Calculated properties

Task: estimate the r2SCAN+rVV10 result for trigonal TlAgThBr6 [P-31c, #163].
Answer: convex hull distance ΔE_hull 52 meV atom⁻¹, crystal binding energy relative to isolated atoms 3.67 eV atom⁻¹, ρ 5.27 g/cm3 and ΔE_f with SOC -1.345 eV atom⁻¹

Task: estimate the r2SCAN+U result for Cs2RbCoF6 [Immm].
Answer: cell volume per atom 19.4 Å³ per atom

Task: estimate the r2SCAN result for monoclinic CaBeNbN3 [P21/m, #11].
Answer: V_zz(Ca) -1.61 ×10²¹ V/m², calcium electric field gradient (EFG) asymmetry parameter 0.50, unsigned quadrupole coupling constant (QCC) of Ca 1.59 MHz, Ca NQR frequency ν_NQR (highest line) 0.332 MHz, V_zz(Be) -0.195 ×10²¹ V/m² and beryllium electric field gradient (EFG) asymmetry parameter 0.15

Task: estimate the r2SCAN result for orthorhombic WCo6Al5 [Cmmm, #65].
Answer: average Bader charge of W 0.25 e, average Bader charge of Co -1.66 e and average Bader charge of Al 1.95 e

Task: estimate the r2SCAN result for tetragonal VMnPd6 [P4/mmm, #123].
Answer: V 3d PDOS per atom integrated over occupied states 3.6, centre of gravity of the occupied V 3d states with respect to the Fermi energy -2.09 eV, Mn 3d PDOS per atom integrated over occupied states 5.4, centre of gravity of the occupied Mn 3d states with respect to the Fermi energy -3.17 eV, Pd 4d PDOS per atom integrated over occupied states 9.3 and centre of gravity of the occupied Pd 4d states with respect to the Fermi energy -2.90 eV

Q: What does r2SCAN give for hexagonal ordered ZrSb0.25As0.25P0.5 [P-6m2, #187]?
A: The R(450 nm) is 46 %, the R(550 nm) is 48 %, the R(633 nm) is 48 % and the R(650 nm) is 48 %.

Q: What does r2SCAN give for orthorhombic Sr3Pd4P4 [Pmmm, #47]?
A: The CIELAB lightness L* is 65, the a* coordinate in CIELAB color space is 7, the CIE b* is -3 and the CIELAB chroma C* is 7.

Task: estimate the r2SCAN+rVV10 shifted to the HSE06 gap result for monoclinic BiCmBr6 [C2, #5].
Answer: zero-frequency electronic refractive index 2.04, electronic dielectric constant 4.15, refractive index n (λ = 589 nm) 2.11, double refraction at long wavelengths 0.044, Δn(589 nm) 0.050 and ν_d 20